Crystal	Symmetry	Case	Theory	Result
InGa3N4	P3m1	-2% uniaxial strain along [0001]	GFN1-xTB (tight binding)	total energy per atom referenced to zero strain 2.896 meV/atom; uniaxial tensile stress (negative in compression) -3.308 GPa
FeBr2	-	sheet, on the lattice of CuBr2	PET-OMat-S (machine-learned potential)	min. optical phonon freq. at Γ (imag. as negative) -57.87 cm^-1
KAlHf2O6	P4/mmm	-	GGA-PBEsol	formation energy -2.55 eV atom⁻¹
cubic RbS4I	F-43m	-	MACE-MPA-0 (machine-learned potential)	min. optical phonon freq. at Γ (imag. as negative) -63.89 cm^-1